With SevenNet-0 (machine-learned potential), we obtain for ordered Hf$_3$Zr$_{0.5}$Ti$_{0.5}$N in Fm$\bar{3}$m, #225 a volume of 19 Å³/atom.

With r2SCAN, we obtain for the (10$\bar{1}$1) facet of Cu$_3$Al$_2$ in R$\bar{3}$m, #166 (9.3 Å thick film) (remark: doubtful) a density of states within about 0.2 eV of the Fermi level of 0.300 states/eV per atom.

With mBJ, we obtain for ordered Cs$_{0.5}$K$_{0.5}$MgSb in P4mm, #99 an electron effective mass of 0.32 m_e.

Calculations on an isolated sheet of SiSbSe$_3$ in R$\bar{3}$, #148 (2 layers thick) with rVV10 yield an electron affinity of 4.7 eV.